At the r²SCAN level, an O atom (bonded to 2 In, 1 Ga and 1 Zn; 3.45 Å from the defect) at an O vacancy (charge +2; the missing O was bonded to 2 In and 2 Zn; nearest metals Zn at 1.6 Å, Zn at 1.9 Å, In at 2.5 Å, In at 2.6 Å and Ga at 3.0 Å) in amorphous InGaZnO4 quenched at 270 K/ps (remark: such values missed their lab check; a learned potential made the glass; includes a lasting rearrangement of the glass) shows a quadrupole coupling C_Q of ¹⁷O of 2.71 MHz and a field-gradient asymmetry η of 0.37.